[HSE12s] SnCrS2 [R-3m] (remark: not the ground state): near-Fermi-level density of states (DOS, window half-width ≈ 0.2 eV) = 0.126 states/eV per atom, DOS spin polarization near E_F = 0.25 %, maximum local spin moment = 2.991 μB
[vdW-DF] VAg [P4/nmm], on the lattice of TiAg: near-Fermi-level density of states (DOS, window half-width ≈ 0.2 eV) = 1.042 states/eV per atom, DOS spin polarization near E_F = 51.45 %, maximum local spin moment = 0.972 μB